Calculated properties

Mg₃Mo₇O₂₄ [R3], (101̄7) face, on: anion | r²SCAN+U | adsorption energy of atomic hydrogen on a surface anion -1.63 eV
Pb₃HfO₈ [P2/c], (211̄) face | r2SCAN | adsorption energy of atomic hydrogen on a surface anion -2.30 eV
orthorhombic CaVO₃, (120) face, on: anion | r²SCAN+U | adsorption energy of atomic hydrogen on a surface anion -0.64 eV
MoO3 [P6322], (0001) surface, on: anion | r2SCAN | adsorption energy of atomic hydrogen on a surface anion -0.79 eV
Ba₂PbTiO₆ [Fm3̄m], (211) face, on: anion | r2SCAN | adsorption energy of atomic hydrogen on a surface anion -1.17 eV
Na15W4O20 [P-1], (010) surface, on: anion | r²SCAN+U | adsorption energy of atomic hydrogen on a surface anion -2.72 eV
Sm₂MnScO₆ [P2₁/c], (112̄) face, on: anion | r²SCAN+U | adsorption energy of atomic hydrogen on a surface anion -1.11 eV
KBaNiUO6 [P4/nmm], (001) surface, on: anion | r2SCAN | adsorption energy of atomic hydrogen on a surface anion -1.18 eV
Co₆O₁₂H₅ [P1̄], (001) face | r²SCAN+U | adsorption energy of atomic hydrogen on a surface anion -1.61 eV
LuBiMg₂O₆ [R3], (112̄0) face, on: anion | r2SCAN | adsorption energy of atomic hydrogen on a surface anion -2.68 eV
Rb₂Sb₄O₁₁ [C2/m], (001) face, on: anion | r2SCAN | adsorption energy of atomic hydrogen on a surface anion -1.40 eV
La₂NiMnO₆ (lanthanum nickel manganite) [P2₁/c], (010) face, on: anion | r²SCAN+U | adsorption energy of atomic hydrogen on a surface anion -1.73 eV
BiMg₂ScMo₆O₂₄ [P2₁], (001) face, on: anion | r2SCAN | adsorption energy of atomic hydrogen on a surface anion -2.15 eV
ScV3O9 [P-1], (100) surface, on: anion | r²SCAN+U | adsorption energy of atomic hydrogen on a surface anion -0.96 eV
La16CuNi7O32 [P-1], (1-10) surface, on: anion | r²SCAN+U | adsorption energy of atomic hydrogen on a surface anion -1.14 eV
ζ-V2O5 [C2/m], (201) surface, on: anion | r2SCAN | adsorption energy of atomic hydrogen on a surface anion -1.01 eV
Co₃V₈O₂₄ [P1̄], (010) face, on: anion | r²SCAN+U | adsorption energy of atomic hydrogen on a surface anion -2.21 eV
Ca₇MnTaW₇O₃₂ [P1], (001) face, on: anion | r²SCAN+U+rVV10 | adsorption energy of atomic hydrogen on a surface anion -1.83 eV
CoSc₉Ga₂Ta₃Nb₉O₄₈ [P1], (010) face, on: anion | r2SCAN | adsorption energy of atomic hydrogen on a surface anion -1.54 eV